[r2SCAN] In14Sn5S26 (Cm, No. 8): mean Bader charge (In) = 1.42 e, mean Bader charge (Sn) = 1.13 e, mean Bader charge (S) = -0.98 e
[r2SCAN] high-temperature cubic KClO4: field gradient Vzz (K) = 0.00 ×10²¹ V/m², field gradient Vzz (Cl) = 0.00 ×10²¹ V/m², field gradient Vzz (O) = 19.3 ×10²¹ V/m², field gradient's asymmetry (O) = 0.00, quadrupole coupling size (O) = 12.0 MHz, highest NQR line (O) = 3.59 MHz
[r2SCAN] HfP (R3m): absorption of a small sphere in water (400 to 700 nm) = 14 μm²/μm³, absorption of a small sphere in water (700 to 1350 nm) = 4.5 μm²/μm³
[r2SCAN] Mg2SnSiP4 (I-4): elastic constant (C11) = 106 GPa, elastic constant (C12) = 51.1 GPa, elastic constant (C13) = 57.7 GPa, elastic constant (C33) = 88.0 GPa, elastic constant (C44) = 47.6 GPa, elastic constant (C66) = 40.6 GPa
[r2SCAN] Sc5CAs2 (Pbam, No. 55): resistivity times mean free path along worst axis = 58.0 ×10⁻¹⁶ Ω m²
[r2SCAN] CaLaMg14 (P-6m2, No. 187): unscreened plasma energy of free electrons = 3.20 eV, least unscreened plasma energy over polarisations = 2.32 eV, lowest plasmon = 10.66 eV, plasmonic quality −ε1/ε2 at 633 nm = 1.9, sunlight absorbed by an opaque piece = 18 %, daylight through a 10 nm film = 28 %
[r2SCAN] Y5Mg5Fe4Al12Si6 (P4/mmm, No. 123): field gradient Vzz (Fe) = -3.63 ×10²¹ V/m², field gradient's asymmetry (Fe) = 0.74
[HSE06] ScInTe2 (R3m, No. 160): computed band gap = 0.0 eV
[HSE06] Fr2ZnF4 (I4/mmm, No. 139): computed band gap = 6.4 eV
[r2SCAN+rVV10] CsRb2Cl3 (Immm, No. 71): energy above hull = 23 meV/atom, cohesive energy = 3.34 eV/atom, density = 3.05 g/cm³
[r2SCAN] BaTaVO6 (P3, No. 143): energy of formation = -3.0 eV per atom
[r2SCAN] Y3Mg3IrPdCu (P-6, No. 174): permittivity at 633 nm (ε1) = -6.3, permittivity at 633 nm (ε2) = 17